{"compound": "(001)-oriented Nb₃N surface", "space_group": "Pnma", "method": "r2SCAN", "surface energy per unit area [J/m²]": 2.72}
{"compound": "Ba4In3TcO12", "space_group": "Im-3m", "method": "r2SCAN", "magnetization M [μB per atom]": 0.00}
{"compound": "Sc₃As₂S", "space_group": "Immm", "method": "r²SCAN+rVV10", "formation energy from the elements [eV atom⁻¹]": -1.82}
{"compound": "(010)-oriented LiCuSi₂B₁₂ surface", "space_group": "Cc", "method": "r2SCAN", "surface energy per unit area [J/m²]": 1.97}